First-principles data

unsupported 5-cation-layer ZrO$_{2}$ (111) slab cleaved from the monoclinic P21/c phase, 1 HCl(ads) per side per cell, cell area 49 Å² by PBEsol on r²SCAN+rVV10 geometries (remark: not checked against measurements) → surface energy σ (mean of both faces, relative to the crystal and free HCl at 0 K) 0.71 J m⁻², energy with respect to the bulk monoclinic (P21/c) phase and isolated HCl at 0 K 218.2 meV per cation, adsorption energy per HCl relative to the bare film (negative if favorable) -1.774 eV
unsupported 16-cation-layer HfO$_{2}$ (110) slab cleaved from the monoclinic P21/c phase, nothing adsorbed on either face by one-shot HSE06 on r²SCAN+rVV10 orbitals and geometries (remark: not checked against measurements) → surface energy σ (mean of both faces) 1.52 J m⁻², excess energy over the monoclinic bulk crystal (space group P21/c) 224.2 meV per cation
unsupported 3-cation-layer Hf$_{0.5}$Zr$_{0.5}$O$_{2}$ (010) slab cleaved from the monoclinic P21/c phase, Hf and Zr alternating from plane to plane, clean and uncapped by r²SCAN on r²SCAN+rVV10 geometries (remark: not checked against measurements; it may have no barrier to the lower form; only metastable) → surface energy σ (mean of both faces) 2.14 J m⁻², excess energy over the monoclinic bulk crystal (space group P21/c) 1183.7 meV per cation, absolute electrostatic potential energy difference between the vacuum regions on either side of the slab 0.37 eV